Simulation summary

| Compound | Symmetry | System | Method | Remark | Result |
|---|---|---|---|---|---|
| Hf3Nb3Ir2 | Pmm2 | - | hybrid DFT (HSE06) | - | lowest optical phonon at the zone centre (negative if imaginary) 68.02 cm⁻¹ |
| Pt4RhCu5 | C2/m | - | BEEF-vdW | - | density of states within about 0.2 eV of the Fermi level 0.878 states/eV per atom |
| HfZrO4 | P4/nmm | - | HLE17 | doubtful | hole mass (harmonic mean over directions) 0.767 m_e |
| BaZn2As2 | P-3m1 | +2% biaxial strain in the (0001) plane, other dimensions held | DFT (r2SCAN) | - | median energy of the optical transitions 3.430 eV; energy relative to the unstrained cell 7.799 meV/atom; mean in-plane stress, positive in tension 2.467 GPa |
| In4SiS3 | P2/c, monoclinic | - | PET-OMAD-S (machine-learned potential) | - | bulk modulus 62 GPa |
| B19 VPt | - | - | DFT (r2SCAN) | - | longest distance from Pt to its first shell of neighbours 2.788 Å |
| AuAlSe2 | I-42d, tetragonal | - | MACE-MPA-0 (machine-learned potential) | - | lowest optical phonon at the zone centre (negative if imaginary) -27.73 cm⁻¹ |
| Si6CSn4Ge | P1, triclinic | under 6 GPa pressure | PET-OMAD-S (machine-learned potential) | - | volume 21 Å³ per atom |